| Formula | System | Theory | Remark | Isotropic ¹¹B hyperfine coupling a [MHz] | Axial ¹¹B hyperfine coupling b (A∥ = a + 2b) [MHz] |
|---|---|---|---|---|---|
| hexagonal boron nitride | N-vacancy pair (N_B–Vac_B), at the measured lattice, charge 0, spin 1/2, about Cs symmetry, nucleus: B with 3 N at 1.39 to 1.47 Å, 1.39 Å from the atom with the most spin | r2SCAN on HSE06 geometries | in a test radical the isotropic part was over 25% off the all-electron value | -12.9 | 3.60 |